Cs₄Mg₂CoMnC₁₂N₁₂ [P4/mmm]
functional: r²SCAN
formation energy: -0.4 eV/atom

PdAl2O4 [Imma]
functional: r²SCAN
formation energy: -2.2 eV/atom